rhombohedral copper iridium sulfide (CuIrS₂) (space group R-3m, No. 166) | DFT-r2SCAN | E_form -0.38 eV atom⁻¹
monoclinic thallium palladium fluoride (Tl₂PdF₈) (space group C2/m, No. 12) | DFT-r2SCAN | E_form -1.81 eV atom⁻¹
KSbTe2S6 (space group R3) | r2SCAN+rVV10 | E_form -0.29 eV atom⁻¹
triclinic intermetallic Pd₄Au₂Al (space group P1, No. 1) | DFT-r2SCAN | E_form -0.38 eV atom⁻¹
trigonal sodium thallium rhodium fluoride (Na₂Tl₃RhF₉) (space group P-3m1, No. 164) | DFT-r2SCAN | E_form -2.20 eV atom⁻¹
tetragonal intermetallic Fe₆NiIr (space group P4/mmm, No. 123) | DFT-r2SCAN | E_form -0.10 eV atom⁻¹
SnP4O12 (space group C2/c) | DFT-r2SCAN | E_form -2.17 eV atom⁻¹
LaNi2Al (space group P63/mmc) | DFT-r2SCAN | E_form -0.49 eV atom⁻¹
monoclinic CaN₃H₁₃B₂ (space group P2₁/c, No. 14) | r2SCAN+rVV10 | E_form -0.48 eV atom⁻¹
orthorhombic potassium rhodium sulfide (K₂RhS₂) (space group Immm, No. 71) | DFT-r2SCAN | E_form -0.98 eV atom⁻¹
Tl2PrBiS4 (space group P2/m) | r2SCAN+rVV10 | E_form -1.08 eV atom⁻¹
orthorhombic intermetallic Sr₂Pd (space group Pnma, No. 62) | DFT-r2SCAN | E_form -0.41 eV atom⁻¹
orthorhombic intermetallic Ni₂ZnIn₂ (space group Immm, No. 71) | DFT-r2SCAN | E_form -0.16 eV atom⁻¹
tetragonal strontium manganese germanide (SrMnGe) (space group P4/nmm, No. 129) | DFT-r2SCAN | E_form -0.57 eV atom⁻¹
triclinic CoMn₂V₃P₆O₂₄ (space group P1, No. 1) | r2SCAN+U | E_form -2.40 eV atom⁻¹
monoclinic intermetallic Mn₂Pd₃Pt₄ (space group C2/m, No. 12) | DFT-r2SCAN | E_form -0.40 eV atom⁻¹
orthorhombic rubidium gallium aluminum telluride (Rb₂GaAlTe₄) (space group Fddd, No. 70) | r2SCAN+rVV10 | E_form -0.86 eV atom⁻¹
orthorhombic manganese protactinium selenide (MnPaSe₃) (space group Cmcm, No. 63) | DFT-r2SCAN | E_form -1.36 eV atom⁻¹
hexagonal zinc niobium selenide (ZnNb₄Se₈) (space group P6₃/mmc, No. 194) | DFT-r2SCAN | E_form -0.98 eV atom⁻¹
Au8Zn2Si (space group Immm) | DFT-r2SCAN | E_form -0.07 eV atom⁻¹
orthorhombic sodium lithium cadmium bromide (NaLiCdBr₄) (space group Imma, No. 74) | r2SCAN+rVV10 | E_form -1.44 eV atom⁻¹
tetragonal intermetallic NbPd₁₅Sn₄ (space group P4/mmm, No. 123) | DFT-r2SCAN | E_form -0.49 eV atom⁻¹
Y3Sn7 (space group Cmmm) | DFT-r2SCAN | E_form -0.54 eV atom⁻¹
trigonal potassium thallium zinc fluoride (KTlZnF₆) (space group P-31c, No. 163) | DFT-r2SCAN | E_form -2.44 eV atom⁻¹
tetragonal intermetallic Mg₃NbPt₁₂ (space group P4/mmm, No. 123) | DFT-r2SCAN | E_form -0.68 eV atom⁻¹
tetragonal intermetallic YNbRu₂ (space group P4/mmm, No. 123) | DFT-r2SCAN | E_form -0.38 eV atom⁻¹
TlCu2TaS4 (space group Ama2) | DFT-r2SCAN | E_form -0.76 eV atom⁻¹
triclinic C₉H₁₅NO₄ (space group P-1, No. 2) | r2SCAN+rVV10 | E_form -0.39 eV atom⁻¹
monoclinic sodium cerium copper chloride (NaCeCuCl₆) (space group C2/c, No. 15) | r2SCAN+rVV10 | E_form -1.90 eV atom⁻¹
Cs3Co(NO2)6 (space group Fm-3) | r2SCAN+U | E_form -0.88 eV atom⁻¹
tetragonal intermetallic CaMg₄Sn₂ (space group P4₂/mnm, No. 136) | DFT-r2SCAN | E_form -0.34 eV atom⁻¹
cubic rubidium potassium scandium iodide (Rb₂KScI₆) (space group Fm-3m, No. 225) | r2SCAN+rVV10 | E_form -1.54 eV atom⁻¹